DFT results

Calculations on a neutral O vacancy in LaPtAlO6 [P312] (27-atom cell) with r2SCAN meta-GGA yield a largest host-atom relaxation distance of 0.435 Å. Calculations on Al3Fe2Si [Fd-3m] with r2SCAN+rVV10 yield a formation enthalpy of -0.25 eV/atom. With HSE12, we obtain for the TiWO4(110) surface [I4_1md] (slab thickness = 11.9 Å) a work function of 4.71 eV. With WC, we obtain for the (100) surface of Ca3Y [P4/nmm] (9.4 Å film) (remark: doubtful: it includes the strain energy of another functional's geometry) a γ_surf of 0.84 J/m^2. With DFT-LDA, we obtain for the Cu2FeSc8(110) surface [C2/m] (slab thickness = 4.5 Å) a work function of 3.05 eV. Calculations on an As dopant on a Te site in Hg3Te2Cl2 [I2_13] (1 of 8 replaced) with r2SCAN meta-GGA yield a net spin magnetic moment per cell of 1 μB and a maximum spin magnetic moment on a single atom of 0.309 μB. Calculations on TaCaN2 [R-3m] with r2SCAN+SOC yield a mean atomic volume of 12.0 A^3/atom. With DFT (PBEsol), we obtain for a Sb dopant on a Po site in TiPo [P6_3/mmc] (1 of 18 replaced) (remark: doubtful: it relaxed to a cell whose proportions differ from the given one's by over 8%) a substitutional energy of -0.63 eV. With HSE06 hybrid DFT, we obtain for neutral antisite Mg on the Ni sublattice (site 2 of 2) in Ni2CuMg5O8 [P4/mmm] (32-atom host supercell) (remark: doubtful) a net spin magnetic moment per cell of 4 μB and a maximum spin magnetic moment on a single atom of 1.697 μB. Calculations on RuIr [I41/amd] with BEEF-vdW yield a N(E) within ~0.4 eV of EF of 1.031 states/eV per atom. With HSE06 hybrid DFT, we obtain for InCuCoSc [F-43m] (remark: doubtful) a total magnetic moment per atom of 0.44 μB per atom. With HSE06 hybrid DFT, we obtain for AgPd2Hf [P4/mmm] a calculated bandgap energy of 0.00 eV. With EAM (force field), we obtain for the (110) surface of MgNi2Al [Fm-3m] (6.2 Å film) a γ_surf of 0.88 J/m^2. With HSE06 hybrid DFT, we obtain for a 2D form of Pb2SrO2Cl2 [C2/m] (1 layer thick) a calculated minimum direct band gap of 4.137 eV. With rVV10, we obtain for Ta2CSb2 [R-3m] (remark: without LO-TO splitting) a highest Γ-point phonon frequency of 614 cm⁻¹. With SCAN, we obtain for a 2D form of SnW2S4Se2 (remark: doubtful) an electron affinity (EA) of 5.21 eV. With DFT (PBEsol), we obtain for a neutral vacant Br site in Hg2NaKBr6 [R-3] (40-atom host supercell) a calculated widest DOS gap near the Fermi level EF of 1.522 eV and a calculated energy separation between the highest filled and lowest empty states of 0.155 eV. In the lab, TiO2 (P42/mnm) shows a C44 of 124 GPa (rutile, 298 K) and a Poisson's ratio of 0.29 (rutile). With r2SCAN meta-GGA, we obtain for rutile titanium dioxide a stiffness matrix element C44 of 129.0 GPa and a Hill-averaged Poisson ratio of 0.282. Calculations on a Te dopant on a Cu site in copper(I) tetracyanoborate [P-43m] (1 of 4 replaced) with r2SCAN meta-GGA yield a net spin magnetic moment per cell of 1 μB and a maximum spin magnetic moment on a single atom of 0.280 μB. Calculations on Pd2PtMg [P4/mmm] with HSE06 hybrid DFT yield a N(E) within ~0.4 eV of EF of 0.588 states/eV per atom. Calculations on neutral antisite Ge on the Rh sublattice (site 2 of 3) in Rh4MgSr2Ge3 [P-4m2] (pure-element reservoirs, 30-atom supercell) with optPBE-vdW (remark: doubtful: it includes the strain energy of another functional's geometry) yield an E_f of 1.92 eV. With DFT (PBEsol), we obtain for Sn3AuPt4Ca2 [C222] a N(E) within ~0.4 eV of EF of 0.414 states/eV per atom. Calculations on the BeLiAs(11-20) surface [P6_3mc] (slab thickness = 5.8 Å) with r2SCAN meta-GGA yield a VBM depth below vacuum of 4.62 eV. With r2SCAN+D3(BJ)-ATM, we obtain for the In2PdSc(001) surface [Cmcm] (slab thickness = 3.6 Å) a N(E) within ~0.2 eV of EF of 1.320 states/eV per atom. With r2SCAN0, we obtain for Al2B6N5P3 [P3m1] a calculated widest DOS gap near the Fermi level EF of 1.728 eV and a calculated energy separation between the highest filled and lowest empty states of 1.728 eV. Calculations on Rb4IrO4 [I4/m] with DFT (PBEsol) (remark: not the ground state) yield a shear modulus (VRH average) of 10.24 GPa, an aggregate Young's modulus Y (VRH) of 27.09 GPa, a stiffness matrix element C11 of 38.50 GPa, a stiffness matrix element C12 of 11.45 GPa, a stiffness matrix element C13 of 18.96 GPa and a stiffness matrix element C33 of 64.50 GPa. Calculations on CoFe2Mn2 [R3m] with HSE06 hybrid DFT yield a N(E) within ~0.2 eV of EF of 0.950 states/eV per atom. With N12-SX, we obtain for the LiCNS(010) surface [Pnma] (slab thickness = 9.1 Å) a calculated bandgap energy of 5.16 eV. Calculations on a Zr dopant on a Ca site in SnAuYCa [F-43m] (dopant: Zr, 12.5%) with r2SCAN meta-GGA yield a lattice parameter along the a axis of 7.384 Å, an average bond length at the dopant site (8 nearest neighbors) of 2.988 Å and a relative change in volume per atom of -0.803 %. Calculations on a 2D form of cadmium iodide [R-3m] (thickness of 4 layers) with HSE06+D3 yield an electron affinity (EA) of 3.60 eV. Calculations on a P dopant on an As site (site 5 of 7) in Ga6InAs7 [Cm] (1 of 21 replaced) with r2SCAN meta-GGA yield a calculated widest DOS gap near the Fermi level EF of 0.536 eV and a calculated energy separation between the highest filled and lowest empty states of 0.536 eV. In the lab, PdPS (Pbcn) shows a band gap of 1.4 eV (single crystal, 300 to 450 K, thermal gap, twice the activation energy, resistivity vs temperature). Calculations on palladium phosphide sulfide [P2_13] with rMS-RPBEl yield a calculated bandgap energy of 0.00 eV.